{"compound": "Ga4SnS7", "space_group": "Pc", "system": "holes", "method": "r2SCAN + spin-orbit coupling", "Seebeck coefficient (1e+18 cm⁻³ doping, 900 K) [μV/K]": 723, "Seebeck coefficient (1e+19 cm⁻³ doping, 900 K) [μV/K]": 525, "Seebeck coefficient (1e+20 cm⁻³ doping, 900 K) [μV/K]": 327, "Seebeck coefficient (1e+21 cm⁻³ doping, 900 K) [μV/K]": 134}
{"compound": "Sr3(BO3)2", "space_group": "R-3c", "system": "holes", "method": "HSE06 + spin-orbit coupling", "Seebeck coefficient (1e+18 cm⁻³ doping, 900 K) [μV/K]": 807, "Seebeck coefficient (1e+19 cm⁻³ doping, 900 K) [μV/K]": 609, "Seebeck coefficient (1e+20 cm⁻³ doping, 900 K) [μV/K]": 410, "Seebeck coefficient (1e+21 cm⁻³ doping, 900 K) [μV/K]": 212}
{"compound": "Li3AuO3", "space_group": "P42/mnm", "system": "electrons", "method": "HSE06 + spin-orbit coupling", "Seebeck coefficient (1e+18 cm⁻³ doping, 900 K) [μV/K]": -775, "Seebeck coefficient (1e+19 cm⁻³ doping, 900 K) [μV/K]": -577, "Seebeck coefficient (1e+20 cm⁻³ doping, 900 K) [μV/K]": -379, "Seebeck coefficient (1e+21 cm⁻³ doping, 900 K) [μV/K]": -186}
{"compound": "RbReO4", "space_group": "I41/a", "system": "holes", "method": "HSE06 + spin-orbit coupling", "remark": "The holes are so heavy that they may hop rather than move in bands, which the calculation assumes", "Seebeck coefficient (1e+18 cm⁻³ doping, 900 K) [μV/K]": 904, "Seebeck coefficient (1e+19 cm⁻³ doping, 900 K) [μV/K]": 706, "Seebeck coefficient (1e+20 cm⁻³ doping, 900 K) [μV/K]": 507, "Seebeck coefficient (1e+21 cm⁻³ doping, 900 K) [μV/K]": 309}